RbCrCl<sub>3</sub> (C2/c), neutral H at an interstitial site (H<sub>i</sub>), 40-atom supercell, elemental reference states by GAM (remark: not the ground state; doubtful: it includes the strain energy of another functional's geometry) => formation enthalpy 1.35 eV
hexagonal MnCoGe, Au substituting for Co (AuCo), 1 out of 12 by PET-OMat-S (machine-learned potential) => ΔE<sub>sub</sub> 1.33 eV
Ba4In3GaBi4 (P3m1) by PET-MAD-S 1.6 (machine-learned potential) => enthalpy of formation -0.76 eV atom⁻¹
Pd6Cu2B (Fm-3m), Ni substituting for Pd, 1 in 24 by HISS (remark: doubtful) => electronic density of states near the Fermi level (within about 0.4 eV) 0.250 states/eV per atom
TiMo7N8 (P-6m2), Sb substituting for Mo (site 3 of 4), 14.3% Sb by HSEsol => electronic density of states near the Fermi level (within about 0.4 eV) 0.254 states/eV per atom
YSc<sub>2</sub>S<sub>3</sub>(11-20) surface (P-3m1), film 3.7 angstroms in thickness by HSE12s => calculated E<sub>g</sub> 0.00 eV
SrGa<sub>2</sub>Al(001) surface (Pnma), film 11.4 angstroms in thickness by WC (remark: doubtful) => electronic density of states near the Fermi level (within about 0.2 eV) 0.422 states/eV per atom
KFeCr<sub>2</sub>O<sub>8</sub> (C2/m), neutral Fe self-interstitial (Fe<sub>i</sub>), 36 atoms per supercell by hybrid DFT (HSE06) (remark: not the ground state) => calculated energy separation between the highest filled and lowest empty states 0.665 eV, total spin magnetic moment of the cell 19 μ_B, largest atomic spin magnetic moment 4.120 μ_B